{"compound": "InS", "space_group": "Pnnm", "system": "-3.6% biaxial strain in the (100) plane, other dimensions held", "method": "DFT-r2SCAN", "average nearest-neighbour interatomic distance [angstrom]": 2.490, "minimum first-shell coordination distance d_min of S [angstrom]": 2.490, "first-shell S bond distance (max.) [angstrom]": 2.532}